Task: estimate the r2SCAN meta-GGA result for monoclinic Rh3Sb2As2 in P2_1/c.
Answer: electrons per atom (filled shells, Rh 4d) 8.3, band centre from the Fermi level (filled shells, Rh 4d) -3.27 eV, electrons per atom (filled shells, Sb 5s) 1.7, band centre from the Fermi level (filled shells, Sb 5s) -9.86 eV, electrons per atom (filled shells, Sb 5p) 3.1 and band centre from the Fermi level (filled shells, Sb 5p) -3.79 eV

Q: What does r2SCAN+rVV10 give for orthorhombic C2HCuN4O2 in P2_12_12_1?
A: The electrons per atom (filled shells, N 2p) is 3.0, the band centre from the valence band top (filled shells, N 2p) is -6.53 eV, the electrons per atom (filled shells, H 1s) is 0.6 and the band centre from the valence band top (filled shells, H 1s) is -7.62 eV.

Task: estimate the r2SCAN meta-GGA result for TiCoZn in Cmcm.
Answer: electrons per atom (filled shells, Ti 3d) 3.0, band centre from the Fermi level (filled shells, Ti 3d) -1.77 eV, electrons per atom (filled shells, Co 3d) 8.0, band centre from the Fermi level (filled shells, Co 3d) -1.82 eV, electrons per atom (filled shells, Zn 3d) 9.9 and band centre from the Fermi level (filled shells, Zn 3d) -7.46 eV

Q: What does r2SCAN meta-GGA give for La6RhAu2 in P21/c?
A: The electrons per atom (filled shells, La 5d) is 2.2, the band centre from the Fermi level (filled shells, La 5d) is -1.52 eV, the electrons per atom (filled shells, La 4f) is 0.1, the band centre from the Fermi level (filled shells, La 4f) is -1.75 eV, the electrons per atom (filled shells, Rh 4d) is 8.3 and the band centre from the Fermi level (filled shells, Rh 4d) is -3.11 eV.

Q: What does r2SCAN+rVV10 give for rhombohedral RbAcSeS in R3m?
A: The electrons per atom (filled shells, Rb 4p) is 6.0, the band centre from the valence band top (filled shells, Rb 4p) is -10.10 eV, the electrons per atom (filled shells, Ac 6d) is 1.8, the electrons per atom (filled shells, Ac 5f) is 0.5, the band centre from the valence band top (filled shells, Ac 5f) is -1.73 eV and the electrons per atom (filled shells, Se 4p) is 4.8.

Q: What does r2SCAN meta-GGA give for corundum-type Mg4Nb2O9?
A: The electrons per atom (filled shells, Nb 4d) is 2.5, the band centre from the valence band top (filled shells, Nb 4d) is -3.45 eV, the electrons per atom (filled shells, O 2p) is 5.1 and the band centre from the valence band top (filled shells, O 2p) is -1.95 eV.

Q: What does r2SCAN meta-GGA give for rhombohedral Sc8GeAs3Se4 in R-3m?
A: The electrons per atom (filled shells, Sc 3d) is 1.8, the band centre from the Fermi level (filled shells, Sc 3d) is -3.17 eV, the electrons per atom (filled shells, Ge 4s) is 1.4, the band centre from the Fermi level (filled shells, Ge 4s) is -8.90 eV, the electrons per atom (filled shells, Ge 4p) is 3.4 and the band centre from the Fermi level (filled shells, Ge 4p) is -2.28 eV.

Task: estimate the r2SCAN meta-GGA result for KAuO2 in Pmmm.
Answer: electrons per atom (filled shells, K 3p) 6.0, band centre from the valence band top (filled shells, K 3p) -12.80 eV, electrons per atom (filled shells, Au 5d) 8.8, band centre from the valence band top (filled shells, Au 5d) -4.22 eV, electrons per atom (filled shells, O 2p) 5.0 and band centre from the valence band top (filled shells, O 2p) -2.99 eV

Task: estimate the r2SCAN+U result for triclinic Li2PbPuBr8 in P-1.
Answer: electrons per atom (filled shells, Pb 6s) 2.0, band centre from the valence band top (filled shells, Pb 6s) -6.35 eV, electrons per atom (filled shells, Pb 6p) 1.3, electrons per atom (filled shells, Pu 6d) 2.3, electrons per atom (filled shells, Pu 5f) 4.9 and band centre from the valence band top (filled shells, Pu 5f) -2.09 eV

Q: What does r2SCAN meta-GGA give for monoclinic Bi6ZnO7(PO4)2 in C2?
A: The electrons per atom (filled shells, P 3p) is 1.0, the band centre from the valence band top (filled shells, P 3p) is -4.92 eV, the electrons per atom (filled shells, O 2p) is 5.0 and the band centre from the valence band top (filled shells, O 2p) is -2.61 eV.

Q: What does r2SCAN+rVV10 give for triclinic C10H7F3O3 in P-1?
A: The electrons per atom (filled shells, C 2p) is 2.5, the band centre from the valence band top (filled shells, C 2p) is -5.12 eV, the electrons per atom (filled shells, H 1s) is 0.6, the band centre from the valence band top (filled shells, H 1s) is -5.59 eV, the electrons per atom (filled shells, O 2p) is 4.6 and the band centre from the valence band top (filled shells, O 2p) is -4.11 eV.

Task: estimate the r2SCAN meta-GGA result for hexagonal GdAuSn in P6_3mc.
Answer: electrons per atom (filled shells, Gd 5d) 2.2, band centre from the Fermi level (filled shells, Gd 5d) -2.99 eV, electrons per atom (filled shells, Gd 4f) 7.1, band centre from the Fermi level (filled shells, Gd 4f) -6.07 eV, electrons per atom (filled shells, Au 5d) 9.6 and band centre from the Fermi level (filled shells, Au 5d) -5.43 eV

Q: What does r2SCAN meta-GGA give for monoclinic lanthanum monosilicate in C2/c?
A: The electrons per atom (filled shells, La 5d) is 1.1, the band centre from the valence band top (filled shells, La 5d) is -2.13 eV, the electrons per atom (filled shells, La 4f) is 0.2, the band centre from the valence band top (filled shells, La 4f) is -1.21 eV, the electrons per atom (filled shells, Si 3p) is 0.9 and the band centre from the valence band top (filled shells, Si 3p) is -3.55 eV.

Q: What does r2SCAN+rVV10 give for orthorhombic KLiCu2Cl4 in I222?
A: The electrons per atom (filled shells, K 3p) is 6.0, the band centre from the valence band top (filled shells, K 3p) is -13.67 eV, the electrons per atom (filled shells, Cu 3d) is 9.8, the band centre from the valence band top (filled shells, Cu 3d) is -1.48 eV, the electrons per atom (filled shells, Cl 3p) is 5.7 and the band centre from the valence band top (filled shells, Cl 3p) is -4.23 eV.

Task: estimate the r2SCAN meta-GGA result for orthorhombic Sc2InB2 in Cmmm.
Answer: electrons per atom (filled shells, B 2p) 2.6 and band centre from the Fermi level (filled shells, B 2p) -3.57 eV

Q: What does r2SCAN+rVV10 give for monoclinic RbGeH2 in C2?
A: The electrons per atom (filled shells, H 1s) is 1.1 and the band centre from the valence band top (filled shells, H 1s) is -4.36 eV.

Q: What does r2SCAN+rVV10 give for orthorhombic ZrGeSeS3 in Cmc2_1?
A: The electrons per atom (filled shells, S 3p) is 4.3 and the band centre from the valence band top (filled shells, S 3p) is -3.76 eV.

Q: What does r2SCAN meta-GGA give for Pd6Cu5Te in Immm?
A: The electrons per atom (filled shells, Te 5p) is 4.0 and the band centre from the Fermi level (filled shells, Te 5p) is -5.61 eV.

Task: estimate the r2SCAN meta-GGA result for cubic Ta4C3N in Pm-3m.
Answer: electrons per atom (filled shells, Ta 5d) 3.3, band centre from the Fermi level (filled shells, Ta 5d) -4.67 eV, electrons per atom (filled shells, C 2p) 3.4, band centre from the Fermi level (filled shells, C 2p) -5.20 eV, electrons per atom (filled shells, N 2p) 4.1 and band centre from the Fermi level (filled shells, N 2p) -6.66 eV

Task: estimate the r2SCAN+rVV10 result for triclinic C16H20MnN6O8 in P-1.
Answer: electrons per atom (filled shells, N 2p) 3.3, band centre from the valence band top (filled shells, N 2p) -5.67 eV, electrons per atom (filled shells, H 1s) 0.5 and band centre from the valence band top (filled shells, H 1s) -7.28 eV

Task: estimate the r2SCAN+rVV10 result for cubic Y4TeSe3 in Pm-3m.
Answer: electrons per atom (filled shells, Y 4d) 2.2, electrons per atom (filled shells, Te 5s) 1.5, band centre from the Fermi level (filled shells, Te 5s) -13.41 eV, electrons per atom (filled shells, Te 5p) 4.4, band centre from the Fermi level (filled shells, Te 5p) -5.07 eV and electrons per atom (filled shells, Se 4p) 4.6

Task: estimate the r2SCAN meta-GGA result for rhombohedral CrMnGaC in R3m.
Answer: electrons per atom (filled shells, Cr 3d) 5.1, band centre from the Fermi level (filled shells, Cr 3d) -2.64 eV, electrons per atom (filled shells, Mn 3d) 5.6, band centre from the Fermi level (filled shells, Mn 3d) -3.09 eV, electrons per atom (filled shells, Ga 4s) 1.1 and band centre from the Fermi level (filled shells, Ga 4s) -6.86 eV

Q: What does r2SCAN meta-GGA give for orthorhombic Pr3RuO7 in Amm2?
A: The electrons per atom (filled shells, Pr 5d) is 1.2, the band centre from the valence band top (filled shells, Pr 5d) is -2.59 eV, the electrons per atom (filled shells, Ru 4d) is 5.5, the band centre from the valence band top (filled shells, Ru 4d) is -4.00 eV, the electrons per atom (filled shells, O 2p) is 4.8 and the band centre from the valence band top (filled shells, O 2p) is -2.26 eV.

Task: estimate the r2SCAN+rVV10 result for YBiS3 in P21/m.
Answer: electrons per atom (filled shells, Y 4d) 1.7, electrons per atom (filled shells, Bi 6s) 1.9, band centre from the valence band top (filled shells, Bi 6s) -10.00 eV, electrons per atom (filled shells, Bi 6p) 2.2, electrons per atom (filled shells, S 3p) 4.7 and band centre from the valence band top (filled shells, S 3p) -2.20 eV